Calculated properties

Q: What does RPBE give for interfacial diffusion of H at the Mo(110)/Ti(0001) coincidence interface (matched at 15:14 surface cells, rotated by 0.4°, Ti strained by 1.4% and -0.6%) (remark: the same calculation in r2SCAN missed its lab check; an idealized interface; the defect probably lies lower away from the interface; a lower structure of the clean boundary exists)?
A: The energy of the interstitial H above the most stable state of H there is 0.00 eV.